compound	system	theory	remark	result
H-decorated V_O near the interface of SiO2 on Si0.75Ge0.25(001) strained to match Si	within non-crystalline SiO2, 5.6 Å from interface no. 1	HSE06	one site in one model; this method missed its lab check	A_iso(29Si) of the atom with the highest spin population, q = 0 -1269.2 MHz
an O vacancy with added F near the interface of amorphous Al2O3 on amorphous SiO2	1.7 Å into the amorphous SiO2 from interface 1	HSE06	one site in one model; this method missed its lab check	A_iso(29Si) of the atom with the highest spin population, q = 0 -503.8 MHz
V_O with 2 N substituting for 2 adjacent O, near the amorphous La2O3/amorphous SiO2 interface	within non-crystalline La2O3, 0.5 Å from interface no. 1	HSE06	one site in one model; this method missed its lab check	A_iso(29Si) of the atom with the highest spin population, q = -1 -349.4 MHz
interstitial H near the interface of nitrided SiO2 on Si(110)	Δz = 9.4 Å into Si from interface 1, 2 Si bonded in the +1 state, 1 Si in the -1 state	HSE06	one site in one model; this method missed its lab check	A_iso(29Si) of the atom with the highest spin population, q = 0 -128.3 MHz
O on C's site near the interface of SiO2 on the polar faces of 4H-SiC	3.6 Å into the 4H-SiC from interface 2, the C face, (000-1), of 4H-SiC against SiO2, at a site bonded to 4 Si	HSE06	one site in one model; this method missed its lab check	A_iso(29Si) of the atom with the highest spin population, q = +1 -216.1 MHz